Computed values

## TiTaNb2Co4 (space group Amm2, No. 38)
PBEsol results
density: 10.11 g/cm³
average nearest-neighbor distance ⟨d_NN⟩: 2.522 angstrom
unit cell dimension a: 4.145 angstrom
b lattice parameter: 6.536 angstrom
lattice parameter c: 7.888 angstrom
mean first-shell distance at the Co site: 2.749 angstrom